First-principles data

| formula | case | functional | remark | thermodynamically stable charge state for EF at the Si0.75Ge0.25 valence band maximum [e] | equilibrium charge state with EF at the conduction band edge of Si0.75Ge0.25 [e] |
|---|---|---|---|---|---|
| interstitial H near the interface of SiO2 on relaxed Si0.75Ge0.25(001) | Si0.75Ge0.25, 8.6 Å from interface 1, bonding to Si: 2 at charge +1, 1 at charge -1 | TASK | one site in one model; shallow levels aren't counted; its depth differs with its charge | 1 | -1 |